* *CCHCHCO + *O → *CCCHCO + *OH on Mo(110): r2SCAN+rVV10//rev-vdW-DF2 (remark: the same calculation in rev-vdW-DF2 missed its lab check) activation barrier from reactants adsorbed at infinite separation 2.11 eV
* *CH3C(CH)C(CH2)(CH3)O + *O → *CH3C(C)C(CH2)(CH3)O + *OH on Ru(0001): RPBE//rev-vdW-DF2 activation barrier from reactants adsorbed at infinite separation 1.34 eV